Calculated properties

crystal & system & theory & remark & s contribution to the local spin moment in the PAW sphere [electrons] & p-electron spin moment of the atom within its PAW sphere [electrons] & d contribution to the atomic spin moment inside the PAW sphere [electrons] \\
\hline
amorphous InGaZnO4 & In atom (neighbours O at 2.11, 2.13, 2.19, 2.24 and 2.32 Å; nearest metal Zn at 3.11 Å; 4.28 Å from the defect) at an O vacancy (charge +1; the missing O was bonded to 1 In, 1 Ga and 1 Zn; nearest metals Ga at 1.7 Å, Zn at 2.1 Å, In at 2.4 Å, Zn at 3.0 Å and Ga at 3.5 Å) & LAK on r2SCAN geometries & a learned potential made the glass; this form is never the stable one in HSE06 & 0.002 & 0.000 & 0.000 \\